Calculated properties

Within PBE, SnGe4Si (No. 156) (biaxially strained by -0.75% in the (11-20) plane) is found to have an a-axis lattice constant of 4.127 angstrom, a lattice parameter c of 10.09 angstrom, a calculated density of 4.850 g/cm^3, an average nearest-neighbour interatomic distance of 2.483 angstrom, a minimum first-shell coordination distance d_min of Ge of 2.404 angstrom and a longest Ge bond length in the first coordination shell of 2.664 angstrom.

half-Heusler MgCuSb (F-43m) (-1.5% biaxial strain in the (001) plane) was studied in PBEsol (remark: without LO-TO splitting), where its highest phonon wavenumber at q = 0 (without LO–TO splitting) equals 231 cm⁻¹.

Within PET-MAD-S 1.6 (machine-learned potential), LiPbH3 (No. 221) is found to have an E_form of 0.19 eV per atom.

MoReSe4 (No. 187) (at 3 GPa) was studied in rev-vdW-DF2, where its (V − V_0)/V_0 equals -5.750 %.

Within PBE, SnSiO4 (No. 186) (remark: doubtful: it includes the strain energy of another functional's geometry) is found to have an E_form of -1.93 eV per atom.

Within MS2, Pb2ZnS3 (No. 156) is found to have a theoretical bandgap of 1.00 eV.

Within PBE, NiAs-type MnO is found to have a calculated density of 5.424 g/cm^3, an average nearest-neighbour interatomic distance of 2.216 angstrom, an a-axis lattice constant of 3.077 angstrom, a lattice parameter c of 5.299 angstrom and an average distance from the Mn site to its 6 nearest neighbors of 2.216 angstrom. In experiments on MnO (Fm-3m), the density is 5.43 g/cm³ (293 K).

Within PBEsol, AgCuAl (P3m1) (+1.2% uniaxial strain along [0001]) (remark: doubtful) is found to have a strain-induced change in total energy of 1.016 meV per atom.

Within r2SCAN+D3(BJ), HfZrTi2S8 (No. 10) (in the HfZrTi2Se8 lattice) is found to have an average nearest-neighbour interatomic distance of 2.516 angstrom and an average distance from the S site to its 3 nearest neighbors of 2.521 angstrom.

TaMoO4 (No. 109) was studied in PET-OMat-S (machine-learned potential) (remark: doubtful: it relaxed to a cell whose proportions differ from the given one's by over 8%; without LO-TO splitting), where its highest phonon wavenumber at q = 0 (without LO–TO splitting) equals 797 cm⁻¹.

Within HSE06, W2MoSi6 (No. 21) ([001] axis strained by -1.5%, remaining dimensions unchanged) is found to have a theoretical bandgap of 0.29 eV.

Within PBEsol, Na5Cl3Br2 (No. 71) is found to have a V/N of 23.5 Å3/atom.

Within HSE03, α-GeTe (No. 160) (biaxially strained by -1% in the (0001) plane) is found to have a theoretical bandgap of 0.40 eV. Experimentally, unstrained GeTe (R3m) has an optical gap of 0.8 eV (crystalline, approximate absorption edge, probably Burstein-shifted above the true gap).

Within PBEsol, Sn2CGe (No. 31) (at 3 GPa) is found to have a longest Ge bond length in the first coordination shell of 2.599 angstrom and a (V − V_0)/V_0 of -3.519 %.

WMoSSe3 (No. 156) was studied in WC (remark: doubtful: it includes the strain energy of another functional's geometry), where its E_form equals -0.71 eV per atom.

Within SevenNet-l3i5 (machine-learned potential), EuNi2Ge2 (No. 139) (ε_[110] = -1%, uniaxial) is found to have a V/N of 17.2 Å3/atom.